Simulation summary

- a-SiO2 (4.1 OH/nm²), reaction O-H* + Ru(EtCp)(NC4H4) → O-Ru(EtCp)* + pyrrole (Ru(EtCp)(NC4H4) = (ethylcyclopentadienyl)(pyrrolyl)ruthenium) at a full inhibitor layer of (dimethylamino)trimethylsilane (bound by SiMe3(NMe2) + H* → SiC3H9* + C2H7N; 2.8 per nm²), less one molecule per cell,, simulation cell cross-section 1.45 nm²: rev-vdW-DF2//r2SCAN+rVV10 (remark: not checked against measurements; one patch of a glass that a learned potential made; the slab has a lower form) reaction energy before product desorption, relative to the separated reactants 0.00 eV, reaction energy from the separated reactants to the separated products 1.11 eV
- amorphous HfO2 with 6.7 OH per nm², reaction O-H* + HfCp(NMe2)3 → O-Hf(C5H5)(NMe2)2* + HNMe2 (HfCp(NMe2)3 = (cyclopentadienyl)tris(dimethylamido)hafnium) at a full inhibitor layer of trimethoxy(phenyl)silane (bound by SiPh(OMe)3 + H* → SiC8H11O2* + CH4O; 2.5 per nm²), less one molecule per cell,, 1.19 nm² cell: ωB97M-V//r2SCAN+rVV10 (remark: not checked against measurements; a surface atom is drawn up, over an unknown barrier; one patch of a glass that a learned potential made; the reference layer relaxed to a lower form) reaction energy before product desorption, relative to the separated reactants -1.03 eV, reaction energy from the separated reactants to the separated products -0.62 eV
- clean (111) facet of Cu, reaction [C2H3O2]* + Hf(OiPr)4 → OiPr* + [C2H3O2]Hf(OiPr)3* (Hf(OiPr)4 = tetraisopropoxohafnium) at a full inhibitor layer of acetic acid (bound by AcOH → C2H3O2* + ½ H2; 6.7 per nm²), simulation cell cross-section 1.48 nm²: r2SCAN+rVV10 (remark: not checked against measurements; a product has no bond to the surface, and might desorb) reaction energy before product desorption, relative to the separated reactants -0.21 eV
- clean TiN(100), reaction [C4H9S]* + GaCl3 → Cl* + [C4H9S]GaCl2 at a full inhibitor layer of butanethiol (bound by BuSH → C4H9S* + ½ H2; 5.6 per nm²), simulation cell cross-section 1.78 nm²: rev-vdW-DF2//r2SCAN+rVV10 (remark: not checked against measurements; in the adsorbed product the ligand only bridges to the surface; other bonds change too; the reference layer relaxed to a lower form) reaction energy before product desorption, relative to the separated reactants -0.10 eV